First-principles data

diniobium carbide (Nb₂C) [Pbcn, #60], Mo incorporated on the Nb sublattice (Mo_Nb), 1 in 16 by r²SCAN+SOC → density of states within about 0.4 eV of the Fermi level 0.422 states/eV per atom
Pd₂Au₈Ag [C2/m, #12] by GGA-PBEsol → formation energy -0.06 eV/atom
BiSb5SeTe8 [Cm], sheet, 2 layers by HSEsol (remark: doubtful) → electron affinity 4.29 eV
Ga₂Al₃AsSb₄ [Cm, #8] by GGA-PBEsol → bulk modulus 56 GPa
Zn₂SnGeAs₄ [I-4, #82] by GGA-PBEsol → shear modulus (Hill average) 35.35 GPa, Young's modulus (Hill average) 89.61 GPa, elastic constant C11 95.61 GPa, elastic constant C12 48.30 GPa, elastic constant C13 48.34 GPa, elastic constant C33 96.54 GPa
Sc₄TaP₃N₂ [Imm2, #44] by MACE-MPA-0 (machine-learned potential) (remark: doubtful: the cell and its end members may not have kept one structure) → energy of mixing from Sc4TaN5 and Sc4TaP5 in the Immm structure 247.1 meV/atom
α-gadolinium sesquisulfide by PBEsol+SOC → net magnetic moment 2.78 μB/atom
V₄Rh₅, (100)-cut slab, about 8 Å thick ({110} on the underlying cubic axes), with Co for the outermost Rh by GGA-PBEsol → calculated band gap 0.00 eV
C14 TaCo₂ [P6₃/mmc, #194], Mo incorporated on the Ta sublattice (Mo_Ta), 1 in 12 by r2SCAN meta-GGA → substitution energy 0.26 eV
Sc₂Ge₂Se₅(0 1 0) surface [Cm, #8], 10.9 Å film by GGA-PBEsol → ionization energy 5.03 eV
MgAl₂GeO₆(0 1 0) surface [C2/c, #15], 10.2 Å film by r2SCAN meta-GGA (remark: doubtful: it includes the strain energy of another functional's geometry) → surface energy 1.59 J/m2
cubic perovskite RbUO₃, Cs incorporated on the Rb sublattice (Cs_Rb), 1 in 8 by r2SCAN meta-GGA → net spin moment of the cell 8 μB, largest spin moment on one atom 1.087 μB
NbW3Si8 [P4/mmm], Zn substituting for Si (site 4 of 4), 1 in 32 by r2SCAN meta-GGA → density of states within about 0.4 eV of the Fermi level 0.206 states/eV per atom
CaLaPd₄Ga₂ [P-6m2, #187] by OFR2 (remark: doubtful: it includes the strain energy of another functional's geometry) → formation energy -0.77 eV/atom
MoSi₂C₃ [P6₃mc, #186], neutral C vacancy (V_C) (next to 3 Mo and 1 Si), 48-atom cell by HSE06 hybrid DFT → density of states within about 0.4 eV of the Fermi level 0.220 states/eV per atom
MnAsSe₄, neutral Mn vacancy (V_Mn) in a sheet, 36-atom cell by HSE06 hybrid DFT → work function 5.75 eV
Mg₃Ir₂PtIn₃ [P-62m, #189], neutral Mg vacancy (V_Mg), 27-atom cell by GGA-PBEsol → density of states within about 0.4 eV of the Fermi level 0.448 states/eV per atom
ordered In₀.₅Ga₀.₅S [P6₃mc, #186], 2D form, 2 layers by HSE06@PBE (remark: doubtful) → ionization energy 6.83 eV
MgCuAgGeO4 [I-4] by DFT-LDA → density of states within about 0.4 eV of the Fermi level 0.660 states/eV per atom
Ni3Cu2 [R-3m], (10-11) surface, 4.3 Å film by optB88-vdW → net magnetic moment 0.38 μB/atom
ZrAgZn₂ [Fm-3m, #225] by HSE06 hybrid DFT → calculated band gap 0.00 eV
Sc4SbTe3 [Cmmm], Bi substituting for Sb, 1 in 4 by MACE-MPA-0 (machine-learned potential) → substitution energy 0.70 eV
PtPdTe₂Se₂(0 1 0) surface [Pc, #7], 6.5 Å film by rVV10 → calculated band gap 0.28 eV
potassium hexafluoroosmate(V) (KOsF₆) [R-3, #148], (11-20) slab, 11.3 Å film by vdW-DF-C09 → net magnetic moment 0.38 μB/atom
Zr₄N₄At₃I [Fmm2, #42] by HSE06+D3 → calculated band gap 1.68 eV
PbFe2SnO6 [Pmn21], (010) surface, 11.0 Å film by r2SCAN meta-GGA (remark: not the ground state) → calculated band gap 0.00 eV
Li2UN2 [P-3m1], neutral Li vacancy, 30-atom cell, from the pure elements by PET-OMat-S (machine-learned potential) → formation energy -0.09 eV
ZrNiSi [P63mc], (11-20) surface, 4.0 Å film by DFT-LDA → density of states within about 0.2 eV of the Fermi level 0.894 states/eV per atom
chalcopyrite copper gallium sulfide, Zr incorporated on the Cu sublattice (Zr_Cu), 1 in 8 by SCAN (remark: doubtful: the moment doesn't fit the electron count, so bands are partly filled on this k-mesh) → net spin moment of the cell 1.667 μB, largest spin moment on one atom 0.881 μB
La₂NiRuO₆(0 1 0) surface [P2₁/c, #14], 5.6 Å film by HSE06 hybrid DFT (remark: doubtful: the run may have ended in a false, metastable or unconverged electronic or spin state) → electron affinity 3.19 eV
SrCuRhSb₂(1 0 0) surface [P4/nmm, #129], 4.5 Å film by PET-OMAD-S (machine-learned potential) → surface energy 0.61 J/m2
Ba₂Pt₄NiGe₃ [P-4m2, #115], neutral Pt vacancy (V_Pt) (site 2 of 3), 30-atom cell by optB88-vdW → density of states within about 0.4 eV of the Fermi level 0.753 states/eV per atom